Calculated properties

PBEsol run on Co5 Pd1 (space group R32), -3% uniaxial strain along [1-100], other dimensions held finished: net magnetic moment μ = 1.42 μB per atom